Calculated properties

Task: estimate the HSE06 result for the (311) surface of CaF2 (Fm-3m) (8.2 Å film).
Answer: CBM depth below vacuum 1.2 eV

When HfO2 (phase not stated) is measured, the electron affinity is 2.7 eV.
Task: estimate the r2SCAN result for the (001) surface of rutile hafnium oxide (thickness t = 8.0 Å).
Answer: CBM depth below vacuum 1.7 eV